[r2SCAN+rVV10] one Sc atom on free-standing graphene with a trivacancy, at the saddle point for penetration through the sheet (remark: the spin state depends on the k-mesh): Hirshfeld spin population of Sc, N↑ − N↓ = 0.07 μB, total spin magnetic moment = 1 μB